First-principles data

1. beta-silicon nitride (space group P63/m, No. 176), palladium atom occupying a silicon lattice site, charge +1, spin 1/2, about Cs symmetry, nucleus: Pd with 4 N at 1.83 to 1.98 Å, part of the defect and with the most spin: PBEsol on HSE06 geometries (remark: transition-metal guests' couplings missed their lab check; the orbital term is left out, and may be large) axial ¹⁰⁵Pd hyperfine coupling b (A∥ = a + 2b) 13.4 MHz